DFT results

According to DFT (PBE), Ta2W2C3N (Fmm2) (under biaxial strain of -4.5% in the (001) plane, other dimensions fixed) has a mean distance to the nearest neighbour of 2.143 Å, a shortest distance from N to its first shell of neighbours of 2.155 Å and a longest distance from N to its first shell of neighbours of 2.173 Å.
At the DFT (PBEsol) level, RbNaNiF4 (I4mm) (keeping the KNaNiF4 lattice) shows a mean distance to the nearest neighbour of 2.105 Å and a mean distance from the Rb site to its 9 nearest neighbours of 2.761 Å.
According to r2SCAN meta-GGA, a sheet of ZrPtSSe3 has a mean distance to the nearest neighbour of 2.522 Å, a height between the outermost atoms of 3.479 Å, a lattice constant a of 3.713 Å, a lattice constant b of 12.23 Å and a mean distance from the Zr site to its 6 nearest neighbours of 2.658 Å.
At the DFT (PBE) level, a sheet of InGaS2 (on the lattice of InGaSe2) shows a mean distance to the nearest neighbour of 2.509 Å, a height between the outermost atoms of 4.764 Å and a mean distance from the S site to its 3 nearest neighbours of 2.509 Å.